Simulation summary

DFT-r2SCAN run on orthorhombic ordered In0.5Ga0.5N in Pna21, (210) surface finished: surface energy σ = 1.68 J/m^2